Computed values

Within SCAN, a (001)-oriented C49 TiSi₂ surface (Cmcm, #63) (slab thickness = 8.9 Å) (remark: doubtful: it includes the strain energy of another functional's geometry) is found to have a surface energy of 1.73 J/m².

In experiments on Ni (Fm-3m), the mean surface energy is 2.28 J/m². Within PET-OMat-S (machine-learned potential), a (111)-oriented Ni surface (Fm3̄m, #225) (slab thickness = 5.9 Å) is found to have a surface energy of 2.06 J/m².

The (100) surface of Sr2MgB2S6 (C2/m) (14.5 Å film) was studied in GGA-PBEsol, where its surface energy equals 0.50 J/m².

Within RPBE, a (112̄0)-oriented CoCu surface (P6̄m2, #187) (slab thickness = 8.6 Å) (remark: doubtful: it includes the strain energy of another functional's geometry) is found to have a surface energy of 1.66 J/m².

a (100)-oriented W₂MoSi₆ surface (C2/m, #12) (slab thickness = 5.9 Å) was studied in SevenNet-0 (machine-learned potential), where its surface energy equals 1.83 J/m².

a (110)-oriented zinc-blende FeN surface (F4̄3m, #216) (slab thickness = 9.0 Å) was studied in WC, where its surface energy equals 1.78 J/m².

Within LDA, a (001)-oriented rock-salt ZnO surface (slab thickness = 6.5 Å) (remark: doubtful: it includes the strain energy of another functional's geometry) is found to have a surface energy of 1.05 J/m².

a (100)-oriented TiNiGeSi surface (Pmn2₁, #31) (slab thickness = 7.7 Å) was studied in RPBE (remark: doubtful: it includes the strain energy of another functional's geometry), where its surface energy equals 0.95 J/m².

Within GGA-PBEsol, the (001) surface of Mg2AgSn2 (I41/amd) (10.5 Å film) is found to have a surface energy of 0.59 J/m².

a (112̄0)-oriented ordered Mg₀.₅Cd₀.₅Se₀.₇₅Te₀.₂₅ surface (P3m1, #156) (slab thickness = 8.8 Å) was studied in PET-MAD-S 1.6 (machine-learned potential), where its surface energy equals 0.34 J/m².

Within GGA-PBEsol, a (101̄0)-oriented α-Hf surface (slab thickness = 16.4 Å) is found to have a surface energy of 2.03 J/m².

a (110)-oriented RuFe₂Pd surface (P4/mmm, #123) (slab thickness = 8.4 Å) was studied in MACE-MPA-0 (machine-learned potential) (remark: not the ground state), where its surface energy equals 1.72 J/m².

a (110)-oriented CsCl-type FeRh surface (slab thickness = 12.6 Å) was studied in r²SCAN (remark: doubtful: it includes the strain energy of another functional's geometry), where its surface energy equals 2.09 J/m².

a (100)-oriented TiNbO₄ surface (Cmmm, #65) (slab thickness = 9.9 Å) was studied in GGA-PBE (remark: doubtful: it includes the strain energy of another functional's geometry), where its surface energy equals 0.73 J/m².

a (112̄0)-oriented SrSnMoO₆ surface (P312, #149) (slab thickness = 10.7 Å) was studied in GGA-PBE (remark: doubtful: it includes the strain energy of another functional's geometry), where its surface energy equals 0.74 J/m².

Within GGA-PBE, a (111)-oriented LuGa₃ surface (Pm3̄m, #221) (slab thickness = 12.2 Å) is found to have a surface energy of 0.89 J/m².